First-principles data

V2S3Se [Pm] by r2SCAN+rVV10+SOC => net magnetic moment 0.35 μB per atom
Sn2Ge2S3Se [Cm], -2% biaxial strain in the (001) plane by DFT-HSE06 => calculated band gap 0.00 eV
K2NiF4-type Ba2SnO4, under biaxial strain of +0.8% in the (001) plane by DFT-r2SCAN => lowest optical phonon at the zone centre (negative if imaginary) 88.39 cm⁻¹, mean electronic relative permittivity 3.993, long-wavelength refractive index (mean over directions) 1.998, birefringence (extraordinary less ordinary index) 0.028
MnFe2ZnN [P4/mmm] by DFT-PBEsol (remark: without LO-TO splitting) => highest zone-center phonon frequency 593 cm⁻¹
CaScCu2Si2 [P-3m1], on the lattice of CaScCu2Ga2 by DFT-r2SCAN => density of states within about 0.2 eV of the Fermi level 0.304 states/eV per atom, Drude plasma energy (mean over directions) 3.243 eV, Drude plasma energy (in the basal plane) 3.763 eV, Drude plasma energy (along c) 1.796 eV, resistivity times mean free path, ρλ (mean over directions) 26.05 10⁻¹⁶ Ω m², resistivity times mean free path, ρλ (in the basal plane) 20.03 10⁻¹⁶ Ω m²
CaAg2S2 [#164] by DFT-HSE06 => volume 20.9 Å³ per atom
Na2BaSrSb2 [#115] by N12 => hole mass (harmonic mean over directions) 1.045 m_e, shear modulus (Hill average) 10.78 GPa, Young's modulus (Hill average) 27.99 GPa, elastic constant C11 37.80 GPa, elastic constant C12 18.01 GPa
SrPtAs [P-6m2] by DFT-r2SCAN => density of states within about 0.2 eV of the Fermi level 0.458 states/eV per atom, mean Fermi velocity 6.353 10⁵ m/s, Drude plasma energy (mean over directions) 4.866 eV, Drude plasma energy (in the basal plane) 5.775 eV, Drude plasma energy (along c) 2.077 eV, resistivity times mean free path, ρλ (mean over directions) 15.23 10⁻¹⁶ Ω m²